cubic AsGa (space group F-43m), uniaxial tension along [111] superimposed on a constant hydrostatic pressure of 4 GPa, other stress components relaxed, stress and strain relative to the hydrostatic state by r2SCAN => distance between the Ga-As neighbours that the load stretches most (at 0% tensile strain) 2.415 Å, distance between the Ga-As neighbours that the load stretches most (at 1% tensile strain) 2.428 Å, distance between the Ga-As neighbours that the load stretches most (at 2.5% tensile strain) 2.448 Å, distance between the Ga-As neighbours that the load stretches most (at 5% tensile strain) 2.487 Å, distance between the Ga-As neighbours that the load stretches most (at 7.5% tensile strain) 2.531 Å, distance between the Ga-As neighbours that the load stretches most (at 10% tensile strain) 2.582 Å